First-principles data

At the HSE06 level, CaCuMg14O16 (space group Pmmm) shows a computed band gap Eg of 3.41 eV.
At the r2SCAN+rVV10 level, monoclinic Ba4AgTlI2 (space group P2/m) shows a computed band gap Eg of 0.00 eV.